First-principles data

Task: estimate the r²SCAN+rVV10 result for Ca5GaBi6 (space group C2/m).
Answer: width of hyperbolic range 1.07 eV and mean interband ε2 from 800 to 2500 nm 24

Q: What does r²SCAN give for monoclinic Ca-Ni-Au compound Ca₃NiAu (space group C2/m, monoclinic)?
A: The width of hyperbolic range is 0.00 eV and the mean interband ε2 from 800 to 2500 nm is 35.

Task: estimate the r²SCAN+rVV10 result for rhombohedral Ba-Sr-Cu-Ga compound BaSrCuGa (space group R3m, rhombohedral).
Answer: width of hyperbolic range 0.00 eV and mean interband ε2 from 800 to 2500 nm 35

Task: estimate the r²SCAN result for tetragonal Sc-Zr-Cu compound ScZrCu (space group I4mm, tetragonal).
Answer: width of hyperbolic range 0.00 eV and mean interband ε2 from 800 to 2500 nm 40

Task: estimate the r²SCAN result for tetragonal La-Mg-Ag compound La₄MgAg (space group P4/mmm, tetragonal).
Answer: width of hyperbolic range 0.00 eV and mean interband ε2 from 800 to 2500 nm 40

Task: estimate the r²SCAN result for LaZnSi2 (space group I41/amd).
Answer: width of hyperbolic range 0.00 eV and mean interband ε2 from 800 to 2500 nm 47

Task: estimate the r²SCAN result for tetragonal Ca-Y-Al compound CaY₂Al₂ (space group P4/mbm, tetragonal).
Answer: width of hyperbolic range 0.00 eV and mean interband ε2 from 800 to 2500 nm 32

Task: estimate the r²SCAN+rVV10 result for SrBi2Sb (space group P4/mmm).
Answer: width of hyperbolic range 0.00 eV and mean interband ε2 from 800 to 2500 nm 49